[DFT (r2SCAN)] ReGa31Sb8As24 (R3m): density ρ = 5.49 g/cm^3, energy above the convex hull of competing phases = 69 meV per atom, crystal binding energy relative to isolated atoms = 3.21 eV per atom
[DFT (r2SCAN)] Ru3V2Si (P-3m1): density ρ = 9.24 g/cm^3, energy above the convex hull of competing phases = 15 meV per atom, crystal binding energy relative to isolated atoms = 6.01 eV per atom, D(E_F) = 0.70 per eV per atom